DFT results

With LDA, we obtain for La,Ti-codoped polar orthorhombic (Pca2_1) HfO2 with La on 12.5% and Ti on 6.25% of the cation sites and compensating vacancies on 3.12% of the O sites (zero external stress, one Hf26La4Ti2O62 SQS supercell, one domain, index 1 for the long axis and 3 for the polar axis, pointing along P relative to fluorite) (remark: not checked against measurements; the polar phase is strongly distorted) a C44 of 64 GPa, a C55 of 55 GPa and a C66 of 83 GPa.
Calculations on the reaction WF6 → WF5* + F* on bare TiN(100) (1.16 nm² cell) with RPBE//r2SCAN+rVV10 (remark: not checked against measurements; the path was followed in a higher electronic state) yield a reaction energy with the products still adsorbed, referenced to the separated reactants of -2.70 eV.
Calculations on the surface reaction Al(Me-amd)Cl2(ads) → Al(Me-amd)Cl(ads) + Cl(ads) on IrAl(110) with Al/Ir termination (Me-amd: N,N'-dimethylacetamidinate) with RPBE//rev-vdW-DF2 yield a reaction barrier measured from the adsorbed reactant of 0.36 eV and a transition-state energy relative to the gas-phase reactant of 0.15 eV.
With ωB97M-V//ωB97X-D3(BJ), we obtain for the gas-phase dissociation CH3I → CH2I + H (remark: not checked against measurements) a bond dissociation energy at 0 K of 4.29 eV.
Calculations on the aqueous conversion of [In(C4H4O5)(H2O)3]⁺ (octahedral, singlet, ligand bound by 1 alcohol OH and 2 carboxyl O, protonated at coordinated alcohol O) to [In(C4H5O5)(OH)(H2O)4]⁺ (octahedral, singlet, ligand bound by 1 carboxyl O, protonated at alcohol O and carboxyl O) (balanced by liquid water; ligand, in any protonation state: L-malate) with ωB97M-V/SMD//B3LYP-D4 with no outer waters (remark: not checked against measurements) yield a standard Gibbs energy change at 25 °C of 26.1 kJ mol⁻¹.
With r²SCAN, we obtain for a Ga atom (neighbours O at 1.83, 1.83, 1.85 and 1.89 Å; nearest metal Zn at 2.84 Å; 3.99 Å from the defect) at an O vacancy (charge +1; the missing O was bonded to 4 Zn; nearest metals Zn at 1.8 Å, Zn at 2.4 Å, Zn at 2.5 Å, Zn at 2.5 Å and Ga at 3.2 Å) in amorphous gallium zinc oxide with an atomic Ga:Zn ratio of 1:2 (remark: a learned potential made the glass; this form is never the stable one in HSE06) a s-orbital spin population in the atom's PAW sphere of 0.002 electrons, a p-orbital spin population in the atom's PAW sphere of 0.001 electrons and a d-orbital spin population in the atom's PAW sphere of 0.000 electrons.
Calculations on a Zn atom (bonded to 4 O; 3.44 Å from the defect) at an O vacancy (charge 0; the missing O was bonded to 1 In, 1 Ga and 1 Zn; nearest metals Ga at 1.5 Å, Zn at 1.8 Å, In at 1.8 Å, In at 3.4 Å and Zn at 3.4 Å) in amorphous InGaZnO4 (cooled at 3 K/ps) with r²SCAN (remark: such values missed their lab check; a learned potential made the glass; the sign means little, as η is near 1) yield a ⁶⁷Zn C_Q of 20.3 MHz and a quadrupole asymmetry parameter η of 0.93.
With PBE0-D3(BJ)//ωB97X-D3(BJ), we obtain for the gas-phase ligand exchange Ti(N(CH3)2)4 + BH3 → TiH(N(CH3)2)3 + BH2N(CH3)2 (remark: not checked against measurements) a ΔrH(298 K) of -73.2 kJ mol⁻¹.